Simulation summary

reaction Ru(dmbd)(CO)3* → Ru(dmbd)(CO)2* + CO* on Ru(0001), dmbd: 2,3-dimethylbutadiene
functional: RPBE//rev-vdW-DF2
remark: the top lies below the separated reactants or products
ETS − E(gas-phase reactant): -0.95 eV

elementary step MoCl5* → MoCl4* + Cl* on the Si termination of tetragonal MoSi2(112) at 19.4 nm⁻² Mo precoverage, surface cell area 1.24 nm²
functional: RPBE//rev-vdW-DF2
remark: the saddle has no imaginary mode on a rigid slab; further bonds break past the saddle
ETS − E(gas-phase reactant): -6.14 eV